CdSe in P42/mnm by DFT-HSE06 -> calculated electronic band gap 1.7 eV; vs experiment: CdSe (P63mc): band gap = 1.7 eV (300 K)
AgC4N3 in Ima2, sheet, 1 layer by r2SCAN+D3(BJ) -> electron affinity 2.3 eV
AuI in C2/m, sheet, 2 layers by HSE06+D3(BJ) -> electron effective mass m* 1.19 m₀
Bi2 F8 Ni1 in C2/m, no. 12 by PBEsol+DMFT (remark: not the ground state) -> maximum long-time d-shell magnetic moment in the paramagnetic phase 1.945 μB, largest instantaneous d-shell magnetic moment 1.960 μB
In1 Mg1 N1 Sc2 in P4/mmm, no. 123, O-on-N substitution, 1/8 substitution by TM -> D(E) averaged from about 0.4 eV below to about 0.4 eV above EF 0.249 states/eV per atom
MgBePb2As4 in I-4 by DFT-r2SCAN -> elastic stiffness constant C44 36.02 GPa, polycrystalline Poisson's ratio ν (Hill average) 0.282, longitudinal wave velocity of the polycrystalline aggregate 3.888 km s⁻¹, S-wave velocity of the polycrystalline material 2.141 km s⁻¹, Debye temperature (elastic) 239.4 K
LaIrSbO6 in P312, (11-20) surface, 5.3 Å film by DFT-r2SCAN -> mean NN distance 1.952 Å, slab thickness between the outermost nuclei 4.482 Å, minimum nearest-neighbour distance 1.783 Å
ordered AlSb0.75P0.25 in Imma, no. 74 by DFT (LDA) (remark: doubtful: it includes the strain energy of another functional's geometry) -> E_f -0.2 eV/atom
Ru3Co2NiCu2 in C222, Pd substituting for Co (site 2 of 2), 1 in 8 by DFT-r2SCAN -> D(E) averaged from about 0.4 eV below to about 0.4 eV above EF 1.014 states/eV per atom, spin polarization ratio near the Fermi energy -17.13 %, cell spin magnetic moment 23.18 μB, largest local magnetic moment (spin contribution) 1.952 μB
Cu1 Ni1 Pd1 Sn1 in Pmmm, no. 47, Ag-on-Pd substitution, 25% Ag doping by DFT (LDA) -> D(E) averaged from about 0.4 eV below to about 0.4 eV above EF 0.466 states/eV per atom
D022 tantalum trialuminide in I4/mmm, no. 139 by WC -> D(E) averaged from about 0.4 eV below to about 0.4 eV above EF 0.191 states/eV per atom
Al1 Co1 Ta4 in P4/mcc, no. 124 by DFT-PBEsol -> elastic stiffness constant C33 386.0 GPa, elastic stiffness constant C44 95.10 GPa, polycrystalline Poisson's ratio ν (Hill average) 0.290, longitudinal wave velocity of the polycrystalline aggregate 4.903 km s⁻¹, S-wave velocity of the polycrystalline material 2.666 km s⁻¹, Debye temperature (elastic) 350.6 K